formula; space group; system; method; result
TiSn₃S₅Se₃; P3m1, trigonal; -; optPBE-vdW; energy of formation -0.64 eV per atom
YMn₂Ga₂C; P4/mmm, tetragonal; ε_[100] = -3%, uniaxial; DFT (r2SCAN); calculated band gap 0.00 eV
LaRhSn₃; I4mm, tetragonal; -; revTPSS; density of states within about 0.2 eV of the Fermi level 0.364 states/eV per atom
Ca₁₀CuAg; I4/mmm, tetragonal; -; DFT (r2SCAN); energy of formation -0.04 eV per atom